Simulation summary

| Crystal | Functional | Remark | Thermodynamic threshold (T = 0 K) [eV] |
|---|---|---|---|
| gas-phase dissociative electron attachment e⁻ + MoCp(OH)2 → MoCp(OH) + OH⁻ | ωB97M-V//ωB97X-D3(BJ) | not checked against measurements; a ground state's spin is unsure | 2.06 |
| the gas-phase dissociative electron attachment e⁻ + GaCl2(NH2) → GaCl(NH2)⁻ + Cl | CCSD(T)//ωB97X-D3(BJ) | not checked against measurements | 2.05 |
| gas-phase dissociative ionization e⁻ + SnMe(NMe2)2 → Sn(NMe2)2⁺ + CH3 + 2 e⁻ | B2GP-PLYP-D3(BJ)//ωB97X-D3(BJ) | not checked against measurements | 7.89 |
| gas-phase dissociative electron attachment e⁻ + AlHPh → AlPh⁻ + H | PBE0-D3(BJ)//ωB97X-D3(BJ) | not checked against measurements | 1.59 |
| gas-phase dissociative ionization e⁻ + BMe(OiPr) → B(OiPr) + CH3⁺ + 2 e⁻ | ωB97M-V//ωB97X-D3(BJ) | not checked against measurements | 12.01 |
| reaction AsFCl(g) + e⁻ → AsF⁺(g) + Cl(g) + 2e⁻ | r2SCAN-D4//ωB97X-D3(BJ) | not checked against measurements | 12.87 |
| the gas-phase dissociative ionization e⁻ + XeF2 → XeF⁺ + F + 2 e⁻ | ωB97M-V//ωB97X-D3(BJ) | not checked against measurements | 12.73 |
| reaction MoClBr3(g) + e⁻ → MoClBr2(g) + Br⁻(g) | PBE0-D3(BJ)//ωB97X-D3(BJ) | not checked against measurements | -0.38 |
| the gas-phase dissociative ionization e⁻ + Mo(CO)6 → Mo(CO)5 + CO⁺ + 2 e⁻ | PBE0-D3(BJ)//ωB97X-D3(BJ) | not checked against measurements | 15.71 |
| gas-phase dissociative ionization e⁻ + SrCp → Sr⁺ + Cp + 2 e⁻ | PBE0-D3(BJ)//ωB97X-D3(BJ) | not checked against measurements | 8.67 |
| the gas-phase dissociative ionization e⁻ + PtO(OH) → PtO + OH⁺ + 2 e⁻ | PBE0-D3(BJ)//ωB97X-D3(BJ) | not checked against measurements | 16.30 |
| gas-phase dissociative electron attachment e⁻ + TaCl4(OSiMe3) → TaCl3(OSiMe3) + Cl⁻ | PBE0-D3(BJ)//ωB97X-D3(BJ) | not checked against measurements | 0.48 |